Computed values

compound, system, method, remark, result
β-Si3N4, "C-for-Si substitution paired with a Mg-for-Si substitution (CSi–MgSi), charge 0, C1 symmetry, local vibrational mode: the 4th highest of 4 found about its light atoms, mostly of atoms other than the defect's C, in a phonon gap", r²SCAN, "its lab check passed, but had no case like this; further local modes may be missing; may lie within the host's longitudinal optical band", vibrational frequency in the harmonic approximation 769 cm⁻¹; harmonic vibrational wavenumber after ¹²C → ¹³C isotopic substitution of the defect's C 768 cm⁻¹
H3PO4-mediated B–N bond scission in the SiBN model cluster B(OH)2-NHSiH3 in water, "with 3 extra explicit water molecules and 1 M etchant, via an associative route", ωB97M-V/SMD//B3LYP-D4, this method missed its lab check, electronic complexation energy (reactant complex minus separated reactants) -37.7 kJ mol⁻¹; electronic energy of the first transition state (B-O bond formation) relative to the separated reactants -13.4 kJ mol⁻¹; ΔEel(separated reactants → intermediate adduct) -62.3 kJ mol⁻¹; electronic energy of TS2 (B-N bond cleavage) relative to the separated reactants -34.6 kJ mol⁻¹; electronic energy of the product complex relative to the isolated reactants -70.4 kJ mol⁻¹